Compound & Space group & System & Theory & Mean NN distance [Å] & Mean bond length between the Ir site and its 9 nearest neighbours [Å] \\
\hline
orthorhombic IrNiZr$_2$ & Amm2, No. 38 & same cell size and shape as Zr$_2$CoNi & r2SCAN & 2.641 & 2.691 \\